## RaBrF [P4/nmm]
r2SCAN+rVV10 results
avg. Bader vol. (Ra): 28.3 Å^3
avg. Bader vol. (Br): 37.9 Å^3
avg. Bader vol. (F): 14.7 Å^3

## La<sub>4</sub>O<sub>3</sub>Br<sub>4</sub> [Pmm2]
r2SCAN results
avg. Bader vol. (La): 22.0 Å^3
avg. Bader vol. (O): 13.2 Å^3
avg. Bader vol. (Br): 32.1 Å^3

## C<sub>7</sub>H<sub>6</sub>MnN<sub>4</sub>O<sub>2</sub> [P2<sub>1</sub>/c]
r2SCAN+rVV10 results
avg. Bader vol. (Mn): 9.9 Å^3
avg. Bader vol. (C): 9.5 Å^3
avg. Bader vol. (O): 15.1 Å^3
avg. Bader vol. (N): 13.0 Å^3
avg. Bader vol. (H): 5.2 Å^3

## Ni<sub>3</sub>PdSi<sub>4</sub> [P2<sub>1</sub>/m]
r2SCAN results
avg. Bader vol. (Ni): 12.1 Å^3
avg. Bader vol. (Pd): 16.6 Å^3
avg. Bader vol. (Si): 12.1 Å^3

## Mn<sub>6</sub>Co<sub>5</sub>Ir [Immm]
r2SCAN results
avg. Bader vol. (Mn): 10.4 Å^3
avg. Bader vol. (Co): 12.4 Å^3
avg. Bader vol. (Ir): 18.7 Å^3

## MgIrGa5 [P4/mmm]
r2SCAN results
avg. Bader vol. (Mg): 5.5 Å^3
avg. Bader vol. (Ir): 23.6 Å^3
avg. Bader vol. (Ga): 17.8 Å^3

## Pr(NO<sub>3</sub>)<sub>3</sub>·6H<sub>2</sub>O [P-1]
r2SCAN+rVV10 results
avg. Bader vol. (N): 5.7 Å^3
avg. Bader vol. (H): 1.8 Å^3
avg. Bader vol. (Pr): 16.1 Å^3
avg. Bader vol. (O): 16.1 Å^3

## CaAgCu<sub>2</sub>F<sub>8</sub> [I-4]
r2SCAN+U results
avg. Bader vol. (Ag): 14.0 Å^3
avg. Bader vol. (Ca): 11.2 Å^3
avg. Bader vol. (Cu): 11.2 Å^3
avg. Bader vol. (F): 13.2 Å^3

## SrScGe [P4/nmm]
r2SCAN results
avg. Bader vol. (Sr): 22.7 Å^3
avg. Bader vol. (Sc): 14.6 Å^3
avg. Bader vol. (Ge): 45.2 Å^3

## LaAu<sub>2</sub>ZnAl<sub>2</sub> [P-3m1]
r2SCAN results
avg. Bader vol. (La): 23.0 Å^3
avg. Bader vol. (Au): 31.4 Å^3
avg. Bader vol. (Zn): 14.7 Å^3
avg. Bader vol. (Al): 10.2 Å^3

## CsRe(H<sub>3</sub>PO<sub>4</sub>)(HPO<sub>4</sub>)<sub>2</sub> [P-1]
r2SCAN results
avg. Bader vol. (Cs): 38.2 Å^3
avg. Bader vol. (Re): 12.4 Å^3
avg. Bader vol. (H): 1.4 Å^3
avg. Bader vol. (P): 2.9 Å^3
avg. Bader vol. (O): 17.3 Å^3

## CuAuSe<sub>2</sub> [C2/m]
r2SCAN+rVV10 results
avg. Bader vol. (Cu): 12.9 Å^3
avg. Bader vol. (Au): 23.6 Å^3
avg. Bader vol. (Se): 22.9 Å^3